Calculated properties

According to HSE, gallium replacing hafnium paired with lanthanum replacing zirconium in HZO in Pc (polar orthorhombic phase, Hf and Zr in alternate (001) planes, charge -1, spin 1/2, about C1 symmetry, nucleus: Hf with 7 O at 2.02 to 2.31 Å, 2.12 Å from the atom with the most spin) (remark: this charge is never the stable one) has a spin density integrated over the atom's Voronoi cell of -0.002 electrons and an atomic d spin population ρ_d (PAW sphere) of -0.003 electrons.
According to r2SCAN+rVV10//rev-vdW-DF2, the reaction CH3CH(CH3)CH3* → CH3CH(CH2)CH3* + H* on Al-terminated γ-TiAl(110) precovered with 4.4 Al(CH3) per nm² (1.37 nm² cell) (remark: the same calculation in rev-vdW-DF2 missed its lab check on clean surfaces' barriers; the slab's lower magnetic state isn't used) has a reaction barrier measured from the adsorbed reactant of 1.85 eV, an E_TS − E(separately adsorbed products) of 0.90 eV, a TS energy vs. gas-phase reactant of 1.54 eV and a change in apparent activation energy relative to the clean surface, both measured from the gas phase of 0.27 eV.
According to r2SCAN-D4 on a saddle from the learned potential OrbMol-v2, the gas-phase ligand substitution of IrH(CO)4 with SiH3N(CH3)2, giving Ir(N(CH3)2)(CO)4 and releasing SiH4 (remark: not checked against measurements; DFT didn't confirm this saddle) has an electronic energy of the singlet transition state relative to the separated reactants of 233.5 kJ/mol.
At the DD-RSH-CAM level, indium replacing boron in Al7BN8 in Cm (ordered alloy) shows a shortest In–N bond length, q = -4 of 2.20 angstrom and an off-center displacement of In (charge state -4) of 0.20 angstrom.
At the HSE level, an oxygen vacancy close to the interface between amorphous Al2O3 and (-201) β-Ga2O3 (depth in a-Al2O3 = 1.4 Å, relative to interface 1) (remark: one site in one model; shallow levels aren't counted; a lower structure may be missing) shows a favoured charge state q at E_F = E_VBM of β-Ga2O3 of 2 e and a favored defect charge state with the Fermi level at E_C of β-Ga2O3 of 0.00 e.
According to PW6B95-D3(BJ)//ωB97X-D3(BJ), the product complex of the gas-phase abstraction Cu(iPr-amd) + O → Cu(CH3CH(CH3)NC(CH2)NCH(CH3)CH3) + OH (triplet; iPr-amd: N,N'-diisopropylacetamidinate) (remark: not checked against measurements) has a relative enthalpy ΔH at 298 K (isolated reactants taken as zero) of -314.2 kJ/mol.
According to ωB97M-V/SMD//B3LYP-D4, Zn-O bond cleavage in Zn(OH)(H2O)2-OSn(OH)3 (a cluster model for In, Ga, Zn or Sn oxides such as IGZO or ITO) by aqueous HF (3 additional explicit water molecules, 1 M etchant, pathway in which the metal first binds the incoming group) (remark: this method missed its lab check; the metal has fewer neighbors than in many solids, so may react far more easily than its film; the metal may hold too few waters; ωB97M-V's barriers on metals are below measured ones; forms with a further bridge, which can be much lower, were left out) has a contribution of the gas-phase electronic energy to Δ‡G at T = 25 °C of -55.8 kJ/mol, a contribution of implicit solvation to the free energy of activation at 25 °C of 73.5 kJ/mol, a zero-point energy contribution to the Gibbs free energy of activation at 25 °C of 12.9 kJ/mol, a thermal enthalpy part of the Gibbs energy barrier at 25 °C of -9.4 kJ/mol and an entropy term (-TΔS) of the free energy barrier at 25 °C of 20.8 kJ/mol.
At the HSE06-D3(BJ)//r2SCAN+rVV10 level, the reaction Fe(acac)2* + F* → Fe vacancy + FeF(acac)2(g) at a top Fe atom (originally bonded to 5 F) on FeF3(01-12) at its fivefold site (surface unit cell of 1.33 nm²) (remark: not checked against measurements; a state may be metastable; crowded by its periodic images) shows a desorption energy of the volatile etch product of 3.44 eV.
At the G0W0@ωB97X-D3(BJ)//ωB97X-D3(BJ) level, gaseous MoCl(CO)2 (name: dicarbonylchloromolybdenum) (remark: not checked against measurements; a ground state's spin is unsure) shows an ionization energy of occupied level 1, counted from the highest, degenerate levels grouped of 8.3 eV, an ionization energy of occupied level 2, counted from the highest, degenerate levels grouped of 9.0 eV, an ionization energy of occupied level 3, counted from the highest, degenerate levels grouped of 9.3 eV, an ionization energy of occupied level 4, counted from the highest, degenerate levels grouped of 9.6 eV, an ionization energy of occupied level 5, counted from the highest, degenerate levels grouped of 11.4 eV and an ionization energy of occupied level 6, counted from the highest, degenerate levels grouped of 11.9 eV.
According to G₀W₀@r2SCAN + r2SCAN+rVV10 relaxation energies, phosphorus replacing aluminum in Al4AsSb3 in P-43m (ordered alloy) (remark: spin-orbit coupling matters here, and is left out; not converged with the cell's size; not checked against measurements) has a trap level E_t − E_v (+/0) of 0.75 eV.
According to PBE0-D3(BJ)/SMD//B3LYP-D4, Ge–O bond cleavage in Ge(OH)3-OSiH3 (a cluster model of SiGe oxide) by aqueous HF2⁻ (4 extra explicit H2O, [etchant] = 1 M, associative pathway) (remark: this method missed its lab check) has a ΔG‡ at 25 °C (maximum rise in G from the reactants or any prior minimum) of 42.2 kJ/mol and a log10 of the reaction rate per bond in 1/s from the Eyring equation at 25 °C with 1 M etchant of 5.4.
According to r²SCAN, migration of the argon interstitial in AlOs in Pm-3m (highest-energy transition state of 3D migration, Ar with 3 Os and 2 Al neighbors, host Os off-site) has a ħω of Ar (softer of two modes perpendicular to the path, fixed host) of 39 meV and a higher vibrational energy ħω of Ar perpendicular to the migration path (host atoms fixed) of 56 meV.
According to r2SCAN+rVV10, a Zr atom (in a molecule with no bond to the surface; bonded to 4 N) of intact adsorbed Zr(NEtMe)4 on β-Si3N4(0001) with 6.0 NH2 and 6.0 NH per nm² (coverage 0.67 per nm²) has a min. Zr-N bond distance of 2.06 angstrom, a maximum Zr–N bond length of 2.08 angstrom and a height above the topmost non-hydrogen atom of the adsorbate-free surface of 3.7 angstrom.
At the HSE06 ΔSCF on r2SCAN+rVV10 geometries level, a surface In atom (bonded to 5 O, and to O of the adsorbate; 1.3 Å below the adsorbate-free surface's top heavy atom) beside reacted acetylacetone (enol) (split into C5H7O2 (on In) and H (on O)) on hydroxylated bixbyite In2O3(111) surface with 3.4 bridging OH groups per nm² (areal coverage of 0.56 per square nanometer) (remark: its calibration, in a metal, may not carry over; other products may be lower) shows an In 3d5/2 BE (vs. E_vac of the adsorbate-free surface, one-point calibration to experiment) of 448.77 eV.
According to HSE06-D3(BJ)//r2SCAN+rVV10, the reaction Ga(CH3)3(g) + H* → Ga(CH3)2* + CH4(g) (exchange with a surface group; the two bonds swap partners) at a surface Ge atom on hydrogen-passivated germanium (110) surface (surface cell area 1.36 nm²) (remark: not checked against measurements) has an adsorption energy before reaction (negative if bound) of -0.54 eV, an E_rxn (separated products vs. separated reactants) of -1.20 eV, an E_rxn with the gaseous product still adsorbed, relative to the separated reactants of -1.36 eV and a desorption energy E_des (gaseous product) of 0.16 eV.
At the RPBE//r2SCAN+rVV10 level, the reaction Sn* + F* + HBr(g) → SnBr* + HF(g) at a top Sn atom (originally bonded to 5 O and 1 F) on fluorinated rutile SnO2 (110) facet with 9.3 × 10¹⁴ F atoms/cm² (surface unit cell of 1.29 nm²) (remark: not checked against measurements; sensitive to the slab's thickness) shows a ΔE_rxn for the ligand-uptake step of -0.19 eV.
According to r2SCAN+rVV10//rev-vdW-DF2, the dissociation of adsorbed Nb(CH3)3Cl2 into adsorbed Nb(CH3)2Cl2 and CH3 on Si-terminated NbSi2(10-12) with 5.2 preadsorbed I atoms per nm² (1.53 nm² surface supercell) (remark: the same calculation in rev-vdW-DF2 missed its lab check on clean surfaces' barriers; the layer rearranges into a higher form than its reference, and a lower one may exist) has a reaction barrier measured from the adsorbed reactant of 2.43 eV and a TS energy vs. gas-phase reactant of 1.74 eV.
According to binary-encounter-Bethe (BEB) theory on G0W0 levels//ωB97X-D3(BJ), gaseous BMeBr2 (name: dibromo(methyl)borane) (remark: not checked against measurements) has a 12 eV total electron ionisation (EI) cross-section of 0.477 Å², a 15 eV total electron ionisation (EI) cross-section of 2.31 Å², a 20 eV total electron ionisation (EI) cross-section of 5.71 Å², a 30 eV total electron ionisation (EI) cross-section of 10.0 Å², a 50 eV total electron ionisation (EI) cross-section of 13.0 Å² and a 70 eV total electron ionisation (EI) cross-section of 13.3 Å².
According to DFT-LDA, wurtzite AlN with 25% Zn and 25% Ge on the cation sublattice (σ = 0, Al24Zn12Ge12N48 SQS (one configuration), homogeneous P reversal, wurtzite → h-BN-like → inverted wurtzite) (remark: not checked against measurements) has an energy barrier for polarization reversal of 350.3 meV per formula unit, a ΔE between final and initial polarization states, E_final − E_initial, with dopants kept on their original sites of 6.8 meV per formula unit and a c-axis spontaneous polarization, half the polarization change on switching of 138.2 μC/cm2.
According to HISS + one-dimensional multiphonon theory with HSE06 coupling, C on As's site next to a vacancy of As in zinc-blende GaAs in F-43m (net spin 1 μB at charge -1 and 0 μB at charge -2) (remark: one charge is never the lowest (negative U); the pair isn't bound at some charges; one vibration describes it poorly; such values missed their lab check badly, and real capture can be far faster) has a direct nonradiative multiphonon electron capture cross section at T = 300 K, initial charge state -1 of 1.1e-15 cm².
At the r2SCAN+rVV10 level, a cluster of 3 Au atoms on W(110) precovered with 0.5 ML of O at threefold sites in a (2×1) pattern (prior to any reaction with the substrate) (remark: this method missed its lab check) shows a total energy difference, heaped or upright configuration minus flat-lying configuration of 0.79 eV.
At the r²SCAN level, an In-vacancy defect close to the Al2O3-on-In0.5Ga0.5As(001) interface (In0.5Ga0.5As termination: As) (In0.5Ga0.5As side of interface 2, 5.4 Å in, lower (001) face of In0.5Ga0.5As with As termination against Al2O3, 4 As first neighbours) (remark: one site in one model; one charge is only metastable; the defect moves or rebonds away from this site; the same calculation in HSE06 missed its lab check) shows a thermodynamic charge-state transition energy (+3/+2) from the valence band top of In0.5Ga0.5As of -0.21 eV, a thermodynamic charge-state transition energy (+3/+1) from the valence band top of In0.5Ga0.5As of -0.23 eV and a thermodynamic charge-state transition energy (+2/+1) from the valence band top of In0.5Ga0.5As of -0.25 eV.
According to optB88-vdW on rev-vdW-DF2 geometries, an ordered monolayer of the carboxylic acid C12H24O3 (R-COOH → RCOO* + H*, R = 11-hydroxyundecyl, H* on a surface anion) on clean AlN(10-10) (3.24 molecules/nm², 1 per cell) (remark: this kind of calculation missed its lab check; such changes were mostly too negative) has a ΔΦ (vacuum level shift, no band bending) of -1.29 eV.
At the r2SCAN+rVV10 level, polar orthorhombic (Pca21) ZrO2 ((101) film at -2% biaxial strain) shows a ⟨δ_polar⟩ of the anions from fluorite sites of 0.305 angstrom and a mean in-plane stress (tensile positive) of -8.2 GPa.